| crystal | symmetry | case | functional | remark | result |
|---|---|---|---|---|---|
| FeIr$_{7}$ | Fm-3m | - | PBEsol | not the ground state | degree of spin polarisation around E$_{F}$ 26.01 %; largest on-site spin moment 2.751 Bohr magnetons |
| TiO$_{3}$ | R-3m | - | r2SCAN | - | degree of spin polarisation around E$_{F}$ -99.96 % |
| Au$_{2}$CrO$_{2}$ | P-3m1 | biaxial ε$_{∥}$ = -1%, (0001) plane | WC | - | degree of spin polarisation around E$_{F}$ 86.19 %; largest on-site spin moment 2.344 Bohr magnetons |
| VInO2 | R-3m | - | r2SCAN | - | degree of spin polarisation around E$_{F}$ 77.91 %; largest on-site spin moment 1.551 Bohr magnetons |
| La$_{2}$GaCoO$_{6}$ | R-3 | using the La$_{2}$InGaO$_{6}$ cell parameters | PBEsol | - | degree of spin polarisation around E$_{F}$ -63.71 %; largest on-site spin moment 2.723 Bohr magnetons |
| Ti$_{2}$CuPd$_{5}$ | I4/mmm | biaxial ε$_{∥}$ = -2.4%, (001) plane | r2SCAN | - | degree of spin polarisation around E$_{F}$ 81.68 %; largest on-site spin moment 0.535 Bohr magnetons; total energy per atom referenced to zero strain 13.57 meV atom⁻¹; average of the two in-plane principal stresses (tension taken as positive) -6.598 GPa |
| Mn$_{2}$FePd | Pmm2 | P = 4 GPa | r2SCAN | - | degree of spin polarisation around E$_{F}$ -49.79 %; largest on-site spin moment 3.926 Bohr magnetons |
| FeMn$_{3}$Al$_{2}$ | P4/mmm | - | PBEsol | doubtful: two programs disagree under PBEsol | degree of spin polarisation around E$_{F}$ -8.55 % |
| EuSrSb$_{2}$As$_{2}$ | Pm | - | HSE06 | doubtful | degree of spin polarisation around E$_{F}$ 5.23 % |
| Mn$_{2}$CoSn | F-43m | biaxial ε$_{∥}$ = -1%, (111) plane | SCAN | doubtful: the run may have ended in a false, metastable or unconverged electronic or spin state | degree of spin polarisation around E$_{F}$ -8.18 %; largest on-site spin moment 3.798 Bohr magnetons |
| dicobalt germanide | Fm-3m | - | HSE06 | doubtful | degree of spin polarisation around E$_{F}$ -67.03 %; largest on-site spin moment 0.757 Bohr magnetons |
| Y2TiNbSi2 | P-4m2 | - | r2SCAN | - | degree of spin polarisation around E$_{F}$ 41.36 %; largest on-site spin moment 0.188 Bohr magnetons |